Calculated properties

CuRh3Te6 (0001) surface in R-3; RPBE; adsorption energy of CH3 by RPBE: 0.77 eV
Co2PtCu in R-3m, (0001) surface; RPBE; adsorption energy of CH3 by RPBE: 0.83 eV; adsorption energy of C by RPBE: 3.40 eV; adsorption energy of C less that of CH3 by RPBE: 2.57 eV
ThCu2Ge2 in I4/mmm, (101) surface; RPBE; adsorption energy of CH3 by RPBE: 0.88 eV
YPt2Sn in P63/mmc, (10-12) surface; RPBE; adsorption energy of CH3 by RPBE: 0.76 eV; adsorption energy of C by RPBE: 3.08 eV; adsorption energy of C less that of CH3 by RPBE: 2.32 eV
NdIr4B4 (1 1 0) surface in P42/n; RPBE; adsorption energy of CH3 by RPBE: 0.36 eV
IrInSn in P4/nmm, (101) surface; RPBE; adsorption energy of CH3 by RPBE: 0.94 eV
PrCo2B2 (0 0 1) surface in I4/mmm; RPBE; adsorption energy of CH3 by RPBE: 0.52 eV; adsorption energy of C less that of CH3 by RPBE: 1.98 eV
LaCo2As2 in I4/mmm, (103) surface; RPBE; adsorption energy of CH3 by RPBE: 1.12 eV